Crystal  Symmetry  Method  Remark  Result  experiment
Zn₂AgPd₉  P4/mmm  r²SCAN  -  interband contribution to ε_2 at 0.5 eV 137; interband contribution to ε_2 at 0.75 eV 51; interband contribution to ε_2 at 1 eV 27; interband contribution to ε_2 at 1.25 eV 22; interband contribution to ε_2 at 1.5 eV 20; interband contribution to ε_2 at 2 eV 17  -
Rh₂Ni₂Co₃  C2/m  r²SCAN  -  electronic density of states at the Fermi level N(E_F) 0.83 per eV per atom  -
Ag4InF7  P-1  r²SCAN shifted to the HSE06 gap  -  refractive index n for 589 nm light polarised at 23° to the c axis 1.83; refractive index at 589 nm in a direction 37° from the b axis 1.90; index of refraction at 589 nm along a principal axis tilted 17° from a 1.98  -
RbSmMo2O8  Pbcn  r²SCAN  4f levels left out  energy above hull (E_hull) 0.0 meV/atom; mass per unit volume 4.60 g/cm³  -
USc₂Tl₃S₆  C2/m  r²SCAN  -  hole effective mass m_h* at 2° from [100] 9.0 m₀; m_h* along b 14 m₀; hole effective mass at 2° from the normal to the ab plane 29 m₀  -
VNa₂RbCl₆  R3  r²SCAN+U+rVV10  -  average volume per atom 26.1 Å³ per atom  -
LaSb₂  Cmce  r²SCAN+rVV10  -  mass per unit volume 6.90 g/cm³  -
RaCl₂·2H₂O  P2₁/c  r²SCAN  -  energy above hull (E_hull) 0.0 meV/atom; atomization energy per atom 3.79 eV per atom; mass per unit volume 4.00 g/cm³; ΔE_f with SOC -1.667 eV per atom  RaCl2(H2O)2 (phase not stated): formation enthalpy = -1464 kJ/mol, or -1.686 eV/atom (298 K)
SrN₃F  P2₁/m  r²SCAN  -  Pugh's ductility index (B/G) 1.77; speed of sound (longitudinal) 4.33 km s⁻¹; shear wave velocity 2.46 km s⁻¹; mean sound velocity v_m 2.73 km s⁻¹; T_D 334 K; minimum lattice thermal conductivity κ_min 0.87 W/(m K)  -
Zn₃Cu₃Ni₅  P1  r²SCAN  -  electronic density of states at the Fermi level N(E_F) 0.56 per eV per atom  -
Sr₃NaBr₇  Cmcm  r²SCAN+rVV10  -  electron effective mass 0.37 m₀  -
PaInMnO₆  P312  HSE06  -  magnitude of the largest Mn magnetic moment within atomic spheres 2.68 μB  -